{"formula": "niccolite (nickel arsenide)", "case": "+1% (0001) biaxial strain", "xc": "DFT-PBEsol", "remark": "doubtful", "Fermi-surface average of vF [10⁵ m/s]": 5.210}